{"formula": "Y2CuSe", "sg": "Cmcm", "case": "(100) surface, 11.6 Å film", "xc": "GGA-PBEsol", "surface energy [J/m2]": 1.29}
{"formula": "NbRhO₄ (0 1 0)", "sg": "P2/c", "case": "5.7-Å-thick slab", "xc": "r²SCAN", "electron affinity [eV]": 5.80}